Measurements on undoped AgAlO2 (orthorhombic β, Pna21) find a band gap of 2.95 eV. P substituting for Al (PAl) in silver aluminum oxide (Pna2_1, No. 33) (1/8 substitution) was studied in mBEEF, where its computed widest gap in the density of states around E_F equals 1.134 eV and its computed electronic gap between occupied and empty levels equals 0.000 eV.